the reaction BHI* → BI* + H* on Mo(321); harmonic transition-state theory on r²SCAN+rVV10//rev-vdW-DF2 (remark: the same calculation in rev-vdW-DF2 missed its lab check on barriers; a lower path, on which other bonds change too, may exist; further bonds break past the saddle); lg(k_fwd/s⁻¹) at 200 °C 6.6; lg(k_fwd/s⁻¹) at 300 °C 7.8; lg(k_fwd/s⁻¹) at 400 °C 8.7; log10(k_rev/s⁻¹) at 300 °C, per site at unit coverages 5.6
reaction Ru(cyclo[CCHCHCHCHCH])(tmm)* → Ru(tmm)* + cyclo[CCHCHCHCHCH]* on Ru(0001), tmm: trimethylenemethane; harmonic transition-state theory on rev-vdW-DF2 (remark: this method missed its lab check on barriers); lg(k_fwd/s⁻¹) at 200 °C 4.1; lg(k_fwd/s⁻¹) at 300 °C 5.7; lg(k_fwd/s⁻¹) at 400 °C 6.8; log10(k_rev/s⁻¹) at 300 °C, per site at unit coverages 10.8